{"formula": "CrB-type ZrAl", "sg": "Cmcm", "xc": "Meep, on r²SCAN", "extinction ratio of the wire-grid polarizer at 365 nm [dB]": 29.8, "transmittance of the wire-grid polarizer at 365 nm [%]": 65}
{"formula": "SrRh2Ga2", "sg": "Fddd, orthorhombic", "xc": "Meep, on r²SCAN", "extinction ratio of the wire-grid polarizer at 365 nm [dB]": 20.6, "transmittance of the wire-grid polarizer at 365 nm [%]": 64}
{"formula": "zinc-blende ZnPo", "xc": "Meep, on r²SCAN+rVV10 with the gap of HSE06", "extinction ratio of the wire-grid polarizer at 365 nm [dB]": 22.5, "transmittance of the wire-grid polarizer at 365 nm [%]": 68}
{"formula": "Ag7Te3Se", "sg": "Cm, monoclinic", "xc": "Meep, on r²SCAN+rVV10", "extinction ratio of the wire-grid polarizer at 365 nm [dB]": 22.1, "transmittance of the wire-grid polarizer at 365 nm [%]": 69}
{"formula": "ScZr3N4", "sg": "Pm-3m, cubic", "case": "gap: HSE06, wavelength: 365, period: 100, width: 30, height: 150", "xc": "Meep, on PBEsol", "extinction ratio of the wire-grid polarizer at 365 nm [dB]": 5.1, "transmittance of the wire-grid polarizer at 365 nm [%]": 78}
{"formula": "YZr2N3", "sg": "I4/mmm, tetragonal", "xc": "Meep, on r²SCAN", "extinction ratio of the wire-grid polarizer at 365 nm [dB]": 5.3, "transmittance of the wire-grid polarizer at 365 nm [%]": 76}
{"formula": "monoclinic niobium ditelluride", "xc": "Meep, on r²SCAN", "extinction ratio of the wire-grid polarizer at 365 nm [dB]": 28.5, "transmittance of the wire-grid polarizer at 365 nm [%]": 65}